First-principles data

rutile GeO2, Pt at an interstitial site by r2SCAN (remark: the spin is unsure; a lower state may be missing) => unpaired electron count at charge +4 0.0, unpaired electron count at charge +3 1, unpaired electron count at charge +2 0.0, unpaired electron count at charge +1 1, unpaired electron count at charge 0 0.0, local magnetic moment on the Pt atom in charge state +3, within its PAW sphere 0.56 μ_B
cristobalite-like GeSe2 (space group I-42d, No. 122), Li incorporated on the Ge sublattice by r²SCAN+rVV10 => unpaired electron count at charge +3 0.0, unpaired electron count at charge +2 1, unpaired electron count at charge +1 0.0, unpaired electron count at charge 0 1, unpaired electron count at charge -1 0.0
Ge, Ta on a lattice site by r2SCAN (remark: the spin is unsure) => unpaired electron count at charge 0 1, local magnetic moment on the Ta atom in charge state 0, within its PAW sphere 0.61 μ_B
MgAl2O4 spinel, Ce incorporated on the Al sublattice by r2SCAN (remark: the spin is unsure) => unpaired electron count at charge +1 0.0, unpaired electron count at charge 0 1, unpaired electron count at charge -1 2, local magnetic moment on the Ce atom in charge state 0, within its PAW sphere 0.97 μ_B, local magnetic moment on the Ce atom in charge state -1, within its PAW sphere 1.24 μ_B
alpha-AlF3 (space group R-3c, No. 167), Bi incorporated on the Al sublattice by r2SCAN => unpaired electron count at charge +2 0.0, unpaired electron count at charge +1 1, unpaired electron count at charge 0 0.0, unpaired electron count at charge -1 1, unpaired electron count at charge -2 0.0, local magnetic moment on the Bi atom in charge state +1, within its PAW sphere 0.21 μ_B
MgZnSe2 (space group P-4m2), interstitial Cr, an ordered alloy by r²SCAN+rVV10 (remark: a lower state may be missing) => unpaired electron count at charge +3 3, unpaired electron count at charge +2 4, unpaired electron count at charge +1 5, unpaired electron count at charge 0 4, local magnetic moment on the Cr atom in charge state +3, within its PAW sphere 2.95 μ_B, local magnetic moment on the Cr atom in charge state +2, within its PAW sphere 3.42 μ_B
zircon-type ZrSiO4, B incorporated on the O sublattice by r2SCAN (remark: the spin is unsure) => unpaired electron count at charge +5 0.0, unpaired electron count at charge +3 0.0, unpaired electron count at charge +2 1, unpaired electron count at charge +1 0.0, unpaired electron count at charge 0 1, unpaired electron count at charge -1 2
ordered Ga0.75Al0.25P (space group P-43m, No. 215), Cd incorporated on the Al sublattice, atomically ordered alloy by r2SCAN => unpaired electron count at charge 0 1, unpaired electron count at charge -1 0.0, local magnetic moment on the Cd atom in charge state 0, within its PAW sphere 0.04 μ_B
wurtzite InN (space group P63mc), interstitial Pd by r2SCAN (remark: the spin is unsure; a lower state may be missing) => unpaired electron count at charge +1 1, local magnetic moment on the Pd atom in charge state +1, within its PAW sphere 0.32 μ_B
GaAl7N8 (space group Cm), interstitial K, an ordered alloy by r2SCAN (remark: a lower state may be missing) => unpaired electron count at charge +1 0.0, unpaired electron count at charge 0 1
Ga7AlAs8 (space group F-43m), Ni on Al's site, an ordered alloy by r2SCAN => unpaired electron count at charge 0 3, unpaired electron count at charge -1 2, unpaired electron count at charge -2 1, local magnetic moment on the Ni atom in charge state 0, within its PAW sphere 1.25 μ_B, local magnetic moment on the Ni atom in charge state -1, within its PAW sphere 1.11 μ_B, local magnetic moment on the Ni atom in charge state -2, within its PAW sphere 0.71 μ_B
ordered AlSb0.5As0.5 (space group P-4m2, No. 115), O at an interstitial site, atomically ordered alloy by r²SCAN+rVV10 (remark: the spin is unsure; a lower state may be missing) => unpaired electron count at charge +1 1, unpaired electron count at charge 0 0.0, unpaired electron count at charge -1 1, unpaired electron count at charge -2 0.0, local magnetic moment on the O atom in charge state +1, within its PAW sphere 0.01 μ_B, local magnetic moment on the O atom in charge state -1, within its PAW sphere 0.01 μ_B
alpha-As2Te3, Ag incorporated on the As sublattice, 4i Wyckoff site, 6 Te neighbours, mean distance 2.87 Å by r²SCAN+rVV10 (remark: the spin is unsure) => unpaired electron count at charge -1 1, unpaired electron count at charge -2 0.0
AlSb, K incorporated on the Al sublattice by r²SCAN+rVV10 => unpaired electron count at charge 0 0.0, unpaired electron count at charge -1 1, unpaired electron count at charge -2 0.0
ordered In0.25Al0.75P (space group P-43m, No. 215), Ge incorporated on the P sublattice, atomically ordered alloy by r2SCAN (remark: the spin is unsure) => unpaired electron count at charge 0 1, unpaired electron count at charge -1 0.0, local magnetic moment on the Ge atom in charge state 0, within its PAW sphere 0.21 μ_B
luzonite Ga3AlAs4 (space group P-43m), interstitial W, an ordered alloy by r2SCAN (remark: the spin is unsure; a lower state may be missing) => unpaired electron count at charge +2 2, unpaired electron count at charge +1 1, unpaired electron count at charge 0 0.0, local magnetic moment on the W atom in charge state +2, within its PAW sphere 1.34 μ_B, local magnetic moment on the W atom in charge state +1, within its PAW sphere 0.68 μ_B
ordered In0.75Al0.25As (space group P-43m, No. 215), K incorporated on the In sublattice, atomically ordered alloy by r²SCAN+rVV10 (remark: the spin is unsure) => unpaired electron count at charge 0 2, unpaired electron count at charge -1 1, unpaired electron count at charge -2 0.0, local magnetic moment on the K atom in charge state 0, within its PAW sphere 0.07 μ_B
ordered GeSe0.25S0.75 (space group P-1, No. 2), P incorporated on the Se sublattice, atomically ordered alloy by r²SCAN+rVV10 => unpaired electron count at charge 0 1, unpaired electron count at charge -1 0.0, local magnetic moment on the P atom in charge state 0, within its PAW sphere 0.13 μ_B
HfSiO4 (space group I4_1/amd, No. 141), Au incorporated on the Hf sublattice by r2SCAN (remark: the spin is unsure) => unpaired electron count at charge +3 0.0, unpaired electron count at charge +1 0.0, unpaired electron count at charge 0 1, unpaired electron count at charge -1 0.0, unpaired electron count at charge -2 1, unpaired electron count at charge -3 0.0
fluorite CaF2, Se incorporated on the F sublattice by r2SCAN => unpaired electron count at charge +5 0.0, unpaired electron count at charge +3 0.0, unpaired electron count at charge +2 1, unpaired electron count at charge +1 0.0, unpaired electron count at charge 0 1, unpaired electron count at charge -1 0.0
Aurivillius-phase SrBi2Ta2O9 (space group Cmc2_1, No. 36), Pd at an interstitial site by r2SCAN (remark: the spin is unsure; a lower state may be missing) => unpaired electron count at charge +4 0.0, unpaired electron count at charge +3 1, unpaired electron count at charge +2 0.0, unpaired electron count at charge +1 1, unpaired electron count at charge 0 0.0, local magnetic moment on the Pd atom in charge state +3, within its PAW sphere 0.28 μ_B
zinc-blende ZnS (space group F-43m), Ru on Zn's site by r2SCAN (remark: the spin is unsure) => unpaired electron count at charge +2 0.0, unpaired electron count at charge +1 1, unpaired electron count at charge -1 3, local magnetic moment on the Ru atom in charge state +1, within its PAW sphere 0.69 μ_B, local magnetic moment on the Ru atom in charge state -1, within its PAW sphere 2.20 μ_B
rutile MgF2 (space group P4_2/mnm, No. 136), Rh incorporated on the Mg sublattice by r2SCAN (remark: the spin is unsure) => unpaired electron count at charge +2 1, unpaired electron count at charge +1 0.0, unpaired electron count at charge 0 1, unpaired electron count at charge -1 2, local magnetic moment on the Rh atom in charge state +2, within its PAW sphere 0.76 μ_B, local magnetic moment on the Rh atom in charge state 0, within its PAW sphere 0.89 μ_B
ordered AlSb0.75As0.25 (space group P-43m, No. 215), I incorporated on the Sb sublattice, atomically ordered alloy by r²SCAN+rVV10 => unpaired electron count at charge +2 0.0, unpaired electron count at charge +1 1, unpaired electron count at charge 0 0.0, local magnetic moment on the I atom in charge state +1, within its PAW sphere 0.00 μ_B